Calculated properties

When strontium lutetium vanadium oxide (Sr₂LuV₃O₈) in P4mm is calculated with r²SCAN, the largest spin moment on one atom is 1.880 μB.
We ran r²SCAN+rVV10 on an isolated sheet of magnesium nickel chloride (MgNiCl₄) and found that its largest spin moment on one atom is 1.607 μB.
We ran PBE+U on europium gold boride (Eu₃Au₇B₂) in P6₃/mmc and found that its largest spin moment on one atom is 6.760 μB.
We ran PBE+U on lanthanum cadmium chromium oxide (LaCdCr₃O₇) in Cmm2 and found that its largest spin moment on one atom is 2.930 μB.
When cesium palladium cobalt fluoride (CsPdCoF₅) in Imma is calculated with r²SCAN, the largest spin moment on one atom is 2.760 μB.
When lanthanum nickel aluminum oxide (La₂NiAlO₆) in C2/m is calculated with GGA-PBE, the largest spin moment on one atom is 0.783 μB.
We ran PBE+U on the Gd-Co-Ni compound Gd₃CoNi in C2/m and found that its largest spin moment on one atom is 7.080 μB.
When magnesium silver vanadium oxide (MgAgVO₄) in Pnma is calculated with PBE+U, the largest spin moment on one atom is 0.000 μB.
We ran PBE0 on scandium bismuth manganese oxide (ScBiMn₂O₆) in R3 and found that its largest spin moment on one atom is 4.250 μB.
Measurements on Co3O4 (spinel, Fd-3m) at ambient pressure find an ordered moment of 3.4 μB (for Co, neutron diffraction). When cubic Co₃O₄ (at 1.5 GPa) is calculated with GGA-PBE, the largest spin moment on one atom is 2.279 μB.
We ran PBE+U on Ca2FeAl2O6 in P1 and found that its largest spin moment on one atom is 3.620 μB.
We ran HSE06 on strontium zirconium ruthenium oxide (Sr₂ZrRuO₆) in I4/m and found that its largest spin moment on one atom is 1.508 μB.